DFT results

| Compound | Case | Theory | Remark | 0 K thermochemical threshold energy [eV] |
|---|---|---|---|---|
| dissociative electron ionisation of an isolated ZrClBr molecule into ZrCl⁺, atomic bromine and 2 outgoing electrons | - | ωB97M-V//ωB97X-D3(BJ) | not checked against measurements | 11.14 |
| gas-phase dissociative ionization e⁻ + Hf(NMe2)2(OMe) → Hf(NMe2)2⁺ + OCH3 + 2 e⁻ | - | ωB97M-V//ωB97X-D3(BJ) | not checked against measurements | 10.70 |
| formation of the CF3⁺ fragment ion via e⁻ + Ge(CF3) → Ge + CF3⁺ + 2e⁻ in the gas phase | - | CCSD(T)//ωB97X-D3(BJ) | not checked against measurements; an atom's spin-orbit lowering may be too small | 11.59 |
| dissociation of an isolated HOI molecule into IO and H⁻ upon capture of a free electron | - | ωB97M-V//ωB97X-D3(BJ) | not checked against measurements | 3.40 |
| the gas-phase dissociative ionization e⁻ + LuOCl → LuO + Cl⁺ + 2 e⁻ | - | r2SCAN-D4//ωB97X-D3(BJ) | not checked against measurements | 17.53 |
| dissociative electron ionisation of an isolated ZrOI molecule into ZrO⁺, atomic iodine and 2 outgoing electrons | - | PBE0-D3(BJ)//ωB97X-D3(BJ) | not checked against measurements | 10.21 |
| gas-phase dissociative ionization e⁻ + AsEt2 → AsEt⁺ + C2H5 + 2 e⁻ | - | PBE0-D3(BJ)//ωB97X-D3(BJ) | not checked against measurements | 10.83 |
| the gas-phase dissociative electron attachment e⁻ + PClBr2 → PBr2 + Cl⁻ | - | B2GP-PLYP-D3(BJ)//ωB97X-D3(BJ) | not checked against measurements | -0.38 |
| the gas-phase dissociative electron attachment e⁻ + SiH2I → SiHI⁻ + H | - | PBE0-D3(BJ)//ωB97X-D3(BJ) | not checked against measurements | 0.97 |
| gas-phase dissociative electron attachment e⁻ + SiH3(hfac) → SiH2(hfac) + H⁻ | hfac: hexafluoroacetylacetonato | PBE0-D3(BJ)//ωB97X-D3(BJ) | not checked against measurements | 0.92 |
| gas-phase ion-pair formation e⁻ + IrCp(py) → Ir(py)⁺ + Cp⁻ + e⁻ | py: pyridine | PBE0-D3(BJ)//ωB97X-D3(BJ) | not checked against measurements | 9.84 |
| the gas-phase ion-pair formation e⁻ + CaO → Ca⁺ + O⁻ + e⁻ | - | CCSD(T)//ωB97X-D3(BJ) | not checked against measurements | 8.66 |